{"compound": "AlIn5P3As3", "space_group": "Pm", "method": "DFT-PBEsol", "mean distance from In to its 4 nearest neighbours [Å]": 2.577, "mean distance from Al to its 4 nearest neighbours [Å]": 2.473}
{"compound": "ZnGa2S4", "system": "Al substituting for Zn (Al_Zn) in a sheet, 1 in 4", "method": "DFT-PBEsol", "remark": "doubtful", "substitution energy [eV]": -0.61}